Calculated properties

MoCu (space group Amm2); DFT-PBEsol; energy of formation 0.27 eV/atom
CaYCuSi (space group F-43m); DFT-HSE06; energy of formation -0.39 eV/atom
NbTiCN (space group P2/m); DFT-r2SCAN; energy of formation -1.24 eV/atom
La2ZnIn3 (space group Cm); DFT-HSE06 (remark: doubtful: it includes the strain energy of another functional's geometry); energy of formation -0.60 eV/atom
Sr2PtO4 (space group Cmmm); r2SCAN+D3(BJ)-ATM; energy of formation -2.08 eV/atom
MgInBi (space group F-43m); DFT-PBEsol; energy of formation -0.08 eV/atom
Ti2PtPd (space group P4/mmm); DFT-HSE06 (remark: doubtful: it includes the strain energy of another functional's geometry); energy of formation -0.78 eV/atom
ordered Hf0.5Zr1.5Pt (space group P4mm); PET-OMat-S (machine-learned potential); energy of formation -0.73 eV/atom